DFT results

compound	symmetry	observed	method	remark	result
RbB3N2H12	P2_1/c, no. 14	-	r2SCAN	-	highest phonon frequency 3469 cm-1; mean phonon frequency 1190 cm-1; Debye temperature of the mean phonon frequency 2282 K; widest phonon gap 959 cm-1; zero point energy 221.2 meV/atom; isochoric specific heat at 298 K 1.01 J/(g K)
FeGeF6	P-1, no. 2	-	r²SCAN+U	-	highest phonon frequency 688 cm-1; highest longitudinal phonon frequency at gamma 687 cm-1; mean phonon frequency 312 cm-1; Debye temperature of the mean phonon frequency 598 K; widest phonon gap 0 cm-1; zero point energy 58.0 meV/atom
double perovskite Sr2AlNbO6	-	-	r2SCAN	-	highest phonon frequency 849 cm-1; mean phonon frequency 351 cm-1; Debye temperature of the mean phonon frequency 674 K; widest phonon gap 114 cm-1; zero point energy 65.3 meV/atom; isochoric specific heat at 298 K 0.492 J/(g K)
Gd2Mo2O7 (gadolinium molybdenum oxide)	I4_1/a, no. 88	-	r²SCAN+U	-	highest phonon frequency 736 cm-1; mean phonon frequency 331 cm-1; Debye temperature of the mean phonon frequency 634 K; widest phonon gap 49 cm-1; zero point energy 61.5 meV/atom; isochoric specific heat at 298 K 0.350 J/(g K)
Al2GeO4	Ama2	-	r2SCAN	-	highest phonon frequency 1088 cm-1; highest longitudinal phonon frequency at gamma 1088 cm-1; mean phonon frequency 435 cm-1; Debye temperature of the mean phonon frequency 834 K; widest phonon gap 156 cm-1; zero point energy 80.9 meV/atom
ordered Zr0.5Ti0.5O2	P2/c, no. 13	-	r2SCAN	-	highest phonon frequency 850 cm-1; highest longitudinal phonon frequency at gamma 827 cm-1; mean phonon frequency 393 cm-1; Debye temperature of the mean phonon frequency 754 K; widest phonon gap 0 cm-1; zero point energy 73.1 meV/atom
Cu2FeInS4 (copper iron indium sulfide)	I-42m, no. 121	-	r2SCAN	-	highest phonon frequency 359 cm-1; highest longitudinal phonon frequency at gamma 354 cm-1; mean phonon frequency 202 cm-1; Debye temperature of the mean phonon frequency 387 K; widest phonon gap 72 cm-1; zero point energy 37.5 meV/atom
Ba-Bi compound Ba5Bi3	P6_3/mcm, no. 193	-	r²SCAN+rVV10	may be too low, without LO-TO splitting	highest phonon frequency 117 cm-1
Ba2LaAsO6	Fm-3m	-	r2SCAN	-	highest phonon frequency 737 cm-1; mean phonon frequency 298 cm-1; Debye temperature of the mean phonon frequency 571 K; widest phonon gap 83 cm-1; zero point energy 55.4 meV/atom; isochoric specific heat at 298 K 0.348 J/(g K)
LiNbO3-type FeScO3	-	-	r²SCAN+U	-	highest phonon frequency 675 cm-1; highest longitudinal phonon frequency at gamma 659 cm-1; mean phonon frequency 362 cm-1; Debye temperature of the mean phonon frequency 695 K; widest phonon gap 0 cm-1; zero point energy 67.4 meV/atom
epsilon-Cu15Si4	-	-	r2SCAN	-	highest phonon frequency 330 cm-1; mean phonon frequency 186 cm-1; Debye temperature of the mean phonon frequency 357 K; widest phonon gap 24 cm-1; zero point energy 34.6 meV/atom; isochoric specific heat at 298 K 0.412 J/(g K)
Ni3CoF8	C222	-	r²SCAN+U	-	highest phonon frequency 515 cm-1; highest longitudinal phonon frequency at gamma 515 cm-1; mean phonon frequency 283 cm-1; Debye temperature of the mean phonon frequency 544 K; widest phonon gap 0 cm-1; zero point energy 52.7 meV/atom
Pt2SnS6 (platinum tin sulfide)	C2/m, no. 12	-	r²SCAN+rVV10	-	highest phonon frequency 358 cm-1; mean phonon frequency 241 cm-1; Debye temperature of the mean phonon frequency 463 K; widest phonon gap 29 cm-1; zero point energy 44.9 meV/atom; isochoric specific heat at 298 K 0.282 J/(g K)
HfTiO4	P-1	-	r2SCAN	-	highest phonon frequency 847 cm-1; highest longitudinal phonon frequency at gamma 829 cm-1; mean phonon frequency 385 cm-1; Debye temperature of the mean phonon frequency 739 K; widest phonon gap 0 cm-1; zero point energy 71.6 meV/atom
ZrGeSeS3	Cmc2_1, no. 36	-	r²SCAN+rVV10	-	highest phonon frequency 525 cm-1; highest longitudinal phonon frequency at gamma 525 cm-1; mean phonon frequency 213 cm-1; Debye temperature of the mean phonon frequency 408 K; widest phonon gap 157 cm-1; zero point energy 39.6 meV/atom
C2H8ONI	P-1	-	r²SCAN+rVV10	-	highest phonon frequency 3507 cm-1; highest longitudinal phonon frequency at gamma 3507 cm-1; mean phonon frequency 1276 cm-1; Debye temperature of the mean phonon frequency 2447 K; widest phonon gap 1368 cm-1; zero point energy 237.3 meV/atom
GaAs	P42/mnm	GaAs (cubic, F-43m): zone-centre LO phonon 292 cm⁻¹; GaAs (zincblende, F-43m): Debye temperature 344 K (300 K)	r²SCAN+rVV10	-	highest phonon frequency 302 cm-1; highest longitudinal phonon frequency at gamma 302 cm-1; mean phonon frequency 179 cm-1; Debye temperature of the mean phonon frequency 343 K; widest phonon gap 0 cm-1; zero point energy 33.2 meV/atom
Ba2AlNbO6 (barium aluminum niobium oxide)	Fm-3m, no. 225	-	r2SCAN	-	highest phonon frequency 761 cm-1; mean phonon frequency 335 cm-1; Debye temperature of the mean phonon frequency 642 K; widest phonon gap 68 cm-1; zero point energy 62.2 meV/atom; isochoric specific heat at 298 K 0.402 J/(g K)
ZnInMoF6 (zinc indium molybdenum fluoride)	P312, no. 149	-	r²SCAN+U	-	highest phonon frequency 501 cm-1; highest longitudinal phonon frequency at gamma 497 cm-1; mean phonon frequency 232 cm-1; Debye temperature of the mean phonon frequency 444 K; widest phonon gap 21 cm-1; zero point energy 43.1 meV/atom
LiNd2HO3	Immm, no. 71	-	r2SCAN	-	highest phonon frequency 1468 cm-1; highest longitudinal phonon frequency at gamma 1468 cm-1; mean phonon frequency 417 cm-1; Debye temperature of the mean phonon frequency 800 K; widest phonon gap 369 cm-1; zero point energy 77.6 meV/atom
2H-LaBr2	P63/mmc	-	r²SCAN+rVV10	-	highest phonon frequency 199 cm-1; mean phonon frequency 107 cm-1; Debye temperature of the mean phonon frequency 206 K; widest phonon gap 0 cm-1; zero point energy 20.0 meV/atom; isochoric specific heat at 298 K 0.244 J/(g K)
Ni-Hf-Ga compound Ni2HfGa	Fm-3m, no. 225	-	r2SCAN	-	highest phonon frequency 209 cm-1; mean phonon frequency 145 cm-1; Debye temperature of the mean phonon frequency 277 K; widest phonon gap 0 cm-1; zero point energy 26.9 meV/atom; isochoric specific heat at 298 K 0.261 J/(g K)
Ca2MnO3	Immm	-	r²SCAN+U	-	highest phonon frequency 560 cm-1; highest longitudinal phonon frequency at gamma 560 cm-1; mean phonon frequency 284 cm-1; Debye temperature of the mean phonon frequency 545 K; widest phonon gap 0 cm-1; zero point energy 52.8 meV/atom
Rh3InSnSe2 (rhodium indium tin selenide)	R-3m, no. 166	-	r2SCAN	-	highest phonon frequency 297 cm-1; mean phonon frequency 147 cm-1; Debye temperature of the mean phonon frequency 282 K; widest phonon gap 0 cm-1; zero point energy 27.3 meV/atom; isochoric specific heat at 298 K 0.237 J/(g K)
SrCo3(PO4)3	Imma, no. 74	-	r²SCAN+U	may be too low, without LO-TO splitting	highest phonon frequency 1160 cm-1
Sr6MnN5 (strontium manganese nitride)	P6_3/mcm, no. 193	-	r2SCAN	-	highest phonon frequency 714 cm-1; highest longitudinal phonon frequency at gamma 712 cm-1; mean phonon frequency 237 cm-1; Debye temperature of the mean phonon frequency 455 K; widest phonon gap 189 cm-1; zero point energy 44.1 meV/atom
Y2MnS4 (yttrium manganese sulfide)	Fd-3m, no. 227	-	r2SCAN	-	highest phonon frequency 341 cm-1; highest longitudinal phonon frequency at gamma 339 cm-1; mean phonon frequency 194 cm-1; Debye temperature of the mean phonon frequency 373 K; widest phonon gap 6 cm-1; zero point energy 36.1 meV/atom
KNaS2O7	P-1, no. 2	-	r2SCAN	-	highest phonon frequency 1354 cm-1; highest longitudinal phonon frequency at gamma 1354 cm-1; mean phonon frequency 471 cm-1; Debye temperature of the mean phonon frequency 904 K; widest phonon gap 222 cm-1; zero point energy 87.6 meV/atom
Mg2Cd3TeS4	I-4m2, no. 119	-	r²SCAN+rVV10	-	highest phonon frequency 378 cm-1; highest longitudinal phonon frequency at gamma 377 cm-1; mean phonon frequency 188 cm-1; Debye temperature of the mean phonon frequency 360 K; widest phonon gap 20 cm-1; zero point energy 34.9 meV/atom
double perovskite LiLa2NbO6	-	-	r2SCAN	-	highest phonon frequency 719 cm-1; mean phonon frequency 312 cm-1; Debye temperature of the mean phonon frequency 599 K; widest phonon gap 43 cm-1; zero point energy 58.1 meV/atom; isochoric specific heat at 298 K 0.425 J/(g K)
ZnC2O4N4H6	Pc, no. 7	-	r²SCAN+rVV10	-	highest phonon frequency 3481 cm-1; highest longitudinal phonon frequency at gamma 3481 cm-1; mean phonon frequency 1046 cm-1; Debye temperature of the mean phonon frequency 2006 K; widest phonon gap 1595 cm-1; zero point energy 194.5 meV/atom
Cs2SnGe3O9	P6_3/m, no. 176	-	r2SCAN	-	highest phonon frequency 939 cm-1; mean phonon frequency 353 cm-1; Debye temperature of the mean phonon frequency 678 K; widest phonon gap 222 cm-1; zero point energy 65.7 meV/atom; isochoric specific heat at 298 K 0.382 J/(g K)